Computed values

Within r2SCAN+rVV10, Ge₃Bi₂Te₆ [R3m, no. 160] (under uniaxial strain of -0.75% in the [112̄0] direction) is found to have a mean transverse normal strain of 0.264 %. Within r2SCAN, MgCd₄Zn₃S₈ [P3m1, no. 156] (under uniaxial strain of -1.6% in the [0001] direction) is found to have a mean transverse normal strain of 0.514 %. Within r2SCAN, LuCu₂O₄ [I4₁/a, no. 88] (under uniaxial strain of -2% in the [001] direction) is found to have a mean transverse normal strain of 0.685 %. Within HSE06+D3, Li2TeCl6 [P-31m] (+1.5% uniaxial strain along [1-100]) is found to have a mean transverse normal strain of -0.350 %. Mg₄ZnS₅ [R3m, no. 160] (under uniaxial strain of -1.5% in the [112̄0] direction) was studied in HSE06, where its mean transverse normal strain equals 0.481 %. TiPt₈ [I4/mmm, no. 139] (under uniaxial strain of -0.5% in the [001] direction) was studied in r2SCAN, where its mean transverse normal strain equals 0.203 %. Pd₁₀Au₂SeS [I4/mmm, no. 139] (under uniaxial strain of -1% in the [001] direction) was studied in r2SCAN, where its mean transverse normal strain equals 0.390 %. CrRuFe₂ [P4/mmm, no. 123] (under uniaxial strain of +1.6% in the [110] direction) was studied in PBEsol (remark: doubtful), where its mean transverse normal strain equals -0.361 %. Mo6Co7 [R-3m] (+2.4% uniaxial strain along [0001]) was studied in r2SCAN, where its mean transverse normal strain equals -0.658 %. Within r2SCAN, FeB (iron monoboride) [P6̄m2, no. 187] (under uniaxial strain of +0.75% in the [11̄00] direction) is found to have a mean transverse normal strain of -0.181 %. SrAg₃Al₂ [P6/mmm, no. 191] (under uniaxial strain of +1.5% in the [0001] direction) was studied in r2SCAN, where its mean transverse normal strain equals -0.516 %. Within r2SCAN+rVV10, VMo₂TaSe₈ [P3m1, no. 156] (under uniaxial strain of -1.5% in the [112̄0] direction) is found to have a mean transverse normal strain of 0.316 %.